DFT results

| Formula | Symmetry | Case | Method | Remark | Result | lab value |
|---|---|---|---|---|---|---|
| InCa₂SbN₄ | Pmn2₁ | - | derived from r2SCAN and from the RPA on the volume (on r2SCAN's orbitals) | - | decrease in size with the random phase approximation 0.0 % | - |
| hexagonal Mg₃BN₃ | - | - | r2SCANh | - | calculated band gap Eg 2.51 eV | - |
| RhZrSb | F-43m | - | HSE06 | - | calculated direct gap Eg^dir 2.51 eV; calculated E_gap with SO coupling 1.50 eV | - |
| Bi₂Ba₄O₉ | P-1 | - | GW (G0W0@r2SCAN) | - | calculated band gap Eg 2.54 eV | - |
| Ca3Mg2Ni13 | R-3m | - | r²SCAN | - | K0 120 GPa | - |
| TaTiAlO₆ | P4₂nm | (110)-oriented surface | r²SCAN | - | γ_surf 0.93 J/m^2 | - |
| LaRhGe | Pnma | - | r²SCAN | - | formation energy from the elements -0.95 eV atom⁻¹ | - |
| Cr₂₃C₆ | Fm-3m | - | r²SCAN | the magnetic order is undecided | magnetic moment 0.06 μB per atom | - |
| NaMoO3F | P21/m | - | the RPA on the volume (on PBEsol's orbitals) | - | volume in the random-phase approximation 13.47 Å³ per atom | - |
| Mn₃Ta | P3m1 | - | r²SCAN | - | volume 14.0 Å³ per atom | - |
| CdAg₂SiTeS₃ | Cm | - | HSE06 | - | calculated direct gap Eg^dir 1.74 eV; theoretical density 4.91 g/cc; formation energy ΔEcp relative to the most competing phases 72 meV atom⁻¹ | - |
| wurtzite BP | - | - | r²SCAN | - | r2SCAN electronic dielectric constant 8.68 | BP (F-43m): electronic permittivity = 7.8 (300 K) |